Simulation summary

According to DD-PBE0 on HSE06 geometries, Pd on Zr's site in monoclinic ZrO2 (P21/c) (charge +2, spin 1, about C1 symmetry) (remark: a lower, rearranged state exists) has a total spin population on the O atoms of 1.98 electrons, a total spin population on the Pd atoms of 0.07 electrons and a total spin population on the Zr atoms of -0.06 electrons.